Calculated properties

Formula; Symmetry; Case; Theory; Remark; Result
clean Ge(100)-p(2×2) with buckled dimers; -; "gain peak (mostly the C-H stretch of CH3 bonded to N; the lower in wavenumber of 2 such) in the infrared difference spectrum (after less before, reacting groups only, field normal to the surface, 20 cm-1 line width) of the step Hf(NMe2)4 → Hf(NMe2)3* + NMe2*, 1.3 nm² cell"; r2SCAN+rVV10; the product may have lower forms; harmonic wavenumber 2851 cm^-1
hydroxylated α-Al₂O₃(0001) slab bearing 15.3 bridging OH per square nanometer of surface; -; band of the Al-O stretch of OH bonded to two Al (5 modes per cell) at the reacting site before the step O-H* + O-HfCl3* → (O)2HfCl2* + HCl (earlier: HfCl4 binds at O-H and loses Cl as HCl), 1.4 nm² cell; rev-vdW-DF2; "such values missed their lab check in r2SCAN+rVV10; less sure, as it couples to atoms that were held"; harmonic vibrational frequency (intensity-weighted average) 682 cm^-1
clean Si0.5Ge0.5(001)-2×1; -; band of the scissor of BH2 bonded to Si (one mode per cell) at the reacting site after the step BH3(g) → BH2* + H* (at the two atoms of one dimer (bare Si and bare Si)), 2.5 nm² cell; r2SCAN+rVV10; the product may have lower forms; "harmonic wavenumber 1099 cm^-1; harmonic frequency of the deuterated isotopologue (D replacing H) 846 cm^-1"
bixbyite In₂O₃; -; C–F defect pair (CO–FO), charge -1, C1 symmetry, local vibrational mode: the 2nd highest of 3; PBEsol at r2SCAN's lattice; "its lab check passed, but had no case like this; may lie within the host's longitudinal optical band"; harmonic wavenumber 641 cm^-1
alpha-cristobalite SiO₂ (101) surface carrying 4.9 × 10¹⁴ single silanols/cm²; -; "loss peak (mostly the O-H stretch of weakly hydrogen-bonded OH bonded to Si; the higher in wavenumber of 2 such) in the infrared difference spectrum (after less before, reacting groups only, field normal to the surface, 20 cm-1 line width) of the step O-H* + SiMe3(OMe) → O-SiMe2(OMe)* + CH4, 1.6 nm² cell"; r2SCAN+rVV10; "such values missed their lab check in r2SCAN+rVV10; the product may have lower forms"; harmonic wavenumber 3772 cm^-1
zinc-blende ZnS; -; S-site P (PS), charge +3, C1 symmetry, local vibrational mode: the 4th highest of 4 found about its light atoms, mostly of atoms other than the defect's P, in a phonon gap; r2SCAN; "its lab check passed, but had no case like this; the defect has a further local mode, which wasn't calculated; the cell may be too small"; harmonic wavenumber 241 cm^-1
monoclinic ZrO2; P21/c; Si on Zr's site next to Si on Zr's site, charge 0, C1 symmetry, local vibrational mode: the highest of 3; PBEsol at r2SCAN's lattice; its lab check passed, but had no case like this; vibrational wavenumber in the harmonic approximation using a cell with 72 sites and a single k point 892 cm^-1
adsorbate-free Ru(0001); -; "band of the antisymmetric deformation of CH3 bonded to N (the lower in wavenumber of 2 such; 2 modes per cell) at the reacting site before the step NMe2* → MeN=CH2* + H* (earlier: NMe2 is adsorbed alone), 1.0 nm² cell"; rev-vdW-DF2; such values missed their lab check in r2SCAN+rVV10; harmonic vibrational frequency (intensity-weighted average) 1325 cm^-1
Cu₂O; #224; N–vacancy defect pair (NO–VO), charge 0, Cs but nearly C2v symmetry, local vibrational mode: the 2nd highest of 3; PBEsol at r2SCAN's lattice; its lab check passed, but had no case like this; harmonic wavenumber 689 cm^-1
amorphous Si3N4 with 4.3 NH2 and 4.3 NH per nm²; -; band of the scissor of NH2 bonded to Si (3 modes per cell) at the reacting site before the step N-H* + Hf(NMe2)4 → N-Hf(NMe2)3* + HNMe2, 1.2 nm² cell; r2SCAN+rVV10; "such values missed their lab check in r2SCAN+rVV10; one small patch, and a learned potential made the glass"; "harmonic vibrational frequency (intensity-weighted average) 1542 cm^-1; harmonic frequency of the deuterated isotopologue (D replacing H) 1159 cm^-1"
4H-SiC; -; Mg–C defect pair (Mg_Si–Cᵢ), 4H polytype, charge -1, Cs symmetry, local vibrational mode: the only one, mainly a stretch of C-C; PBEsol at r2SCAN's lattice; -; harmonic wavenumber 1767 cm^-1
aminated monoclinic HfO2(001), with 3.8 bridging NH2 and 3.8 bridging OH per nm²; -; gain peak (mostly the antisymmetric C-H stretch of CH3 bonded to Si) in the infrared difference spectrum (after less before, reacting groups only, field normal to the surface, 20 cm-1 line width) of the step N-H* + SiMe3(NMe2) → N-SiMe3* + HNMe2, 1.1 nm² cell; r2SCAN+rVV10; "such values missed their lab check in r2SCAN+rVV10; the product may have lower forms"; harmonic wavenumber 3082 cm^-1
clean, 2×1-reconstructed (001) face of silicon; -; band of the symmetric B-H stretch of BH2 bonded to C and Si (one mode per cell) at the reacting site after the step BH3(g) → BH2* + H* (at the two atoms of one dimer (bare Si and bare C)), 2.4 nm² cell; rev-vdW-DF2; the product may have lower forms; harmonic wavenumber 2472 cm^-1
cubic Y2O3; Ia-3; Ca on Y's site next to N on O's site, charge +1, C1 symmetry, local vibrational mode: the only one, mainly a stretch of O-N; PBEsol at r2SCAN's lattice; its lab check passed, but had no case like this; harmonic wavenumber 1008 cm^-1
TiN(111), with a full layer of O in the places of the next N, and H on one O in three; -; band of the antisymmetric Ti-O stretch of OH bonded to three Ti (2 modes per cell) at the reacting site before the step O-H* + SiMe3(NMe2) → O-SiMe3* + HNMe2, 0.9 nm² cell; rev-vdW-DF2; "such values missed their lab check in r2SCAN+rVV10; an idealized termination; less sure, as it couples to atoms that were held"; harmonic vibrational frequency (intensity-weighted average) 328 cm^-1
HfSiO4; I41/amd; P on Si's site next to Ti on Hf's site, charge -1, Cs symmetry, local vibrational mode: the only one, mainly a stretch of O-P; RPBE at r2SCAN's lattice; "its lab check passed, but had no case like this; may lie within the host's longitudinal optical band"; harmonic wavenumber 1141 cm^-1
adsorbate-free Mo(110); -; "band of the symmetric Mo-C stretch of C bonded to three Mo, O and W (mixed with the symmetric Mo-O stretch of O bonded to C and three Mo; the lower in wavenumber of 2 such; one mode per cell) at the reacting site after the step W(CO)6 → W(CO)5* + CO*, 1.1 nm² cell"; r2SCAN+rVV10; "such values missed their lab check in r2SCAN+rVV10; the product may have lower forms"; harmonic wavenumber 305 cm^-1
wurtzite ZnO; -; Si–Sn defect pair (SiZn–SnZn), charge +2, Cs symmetry, local vibrational mode: the 3rd highest of 6; HSE06 at r2SCAN's lattice; its lab check passed, but had no case like this; harmonic wavenumber 829 cm^-1
bare Ir(111); -; "band of the C-H stretch of CH3 bonded to N (the 3rd highest in wavenumber of 3 such; one mode per cell) at the reacting site before the step NMe2* + H* → HNMe2 (earlier: HNMe2 dissociates at a bond to H), 1.0 nm² cell"; r2SCAN+rVV10; such values missed their lab check in r2SCAN+rVV10; "harmonic wavenumber 2826 cm^-1; anharmonic wavenumber ν̃_anh (Morse approximation) 2659 cm^-1; harmonic frequency of the deuterated isotopologue (D replacing H) 2053 cm^-1"
zinc-blende ZnTe; -; vacancy–H defect pair (V_Te–Hᵢ), charge +1, C2v symmetry, local vibrational mode: the 2nd highest of 4 found about its light atoms, a bend or wag of H across its bonds to Zn and Zn; r2SCAN; -; "harmonic wavenumber 731 cm^-1; vibrational wavenumber in the harmonic approximation using a cell with 64 sites and a single k point 739 cm^-1; harmonic frequency with the defect's H replaced by D 521 cm^-1"
rhombohedral LaAlO₃; -; N–N defect pair (NO–NO), charge +1, C1 symmetry, local vibrational mode: the only one found about its light atoms, mainly a stretch of N-N; r2SCAN; its lab check passed, but had no case like this; "harmonic wavenumber 1033 cm^-1; harmonic frequency with ¹⁵N substituted for ¹⁴N at both N atoms of the defect 999 cm^-1"
adsorbate-free Al(111); -; band of the symmetric N-C stretch of CH3 bonded to N (one mode per cell) at the reacting site before the step SiMe3* → SiMe2* + Me* (earlier: SiMe3(NMe2) dissociates at its bond to NMe2), 1.1 nm² cell; PBEsol; such values missed their lab check in r2SCAN+rVV10; harmonic wavenumber 901 cm^-1
MgO(111) covered with bridging OH at 13.1 per square nanometre; -; "gain peak (mostly the O-H stretch of hydrogen-bonded OH bonded to three Mg; the higher in wavenumber of 2 such) in the infrared difference spectrum (after less before, reacting groups only, field normal to the surface, 20 cm-1 line width) of the step O-H* + Hf(NMe2)4 → O-Hf(NMe2)3* + HNMe2, 0.9 nm² cell"; r2SCAN+rVV10; "such values missed their lab check in r2SCAN+rVV10; the product may have lower forms"; harmonic wavenumber 3622 cm^-1
amorphous InGaZnO4 with 6.9 OH per nm²; -; band of the O-H stretch of OH bonded to Al and In (one mode per cell) at the reacting site after the step O-H* + O-AlCl2* → (O)2AlCl* + HCl (earlier: AlCl3 monomer binds at O-H and loses Cl as HCl), 1.2 nm² cell; PBEsol; "such values missed their lab check in r2SCAN+rVV10; one small patch, and a learned potential made the glass; other bonds also changed, which the equation doesn't show; the product may have lower forms"; harmonic wavenumber 3707 cm^-1